Within r2SCAN+rVV10 with HSE06 band edges, the KMgF$_3$(100)/BaSnO$_3$(100) interface is found to have a band offset VBM(KMgF$_3$) − VBM(BaSnO$_3$) of -3.55 eV and a band offset CBM(KMgF$_3$) − CBM(BaSnO$_3$) of 3.66 eV. an Ag(111)/AlSb(110) junction was studied in r2SCAN+rVV10, where its minimum interfacial distance equals 2.54 Å and its interfacial dipole equals -0.0650 eV.